HSEsol predicts that AgZnInTe3 (C2221) has a calculated band gap of 1.24 eV.

DFT-PBEsol predicts that the (211) surface plane of BrMg16S15 (I-43m, no. 217) has a surface formation energy of 0.66 J/m^2.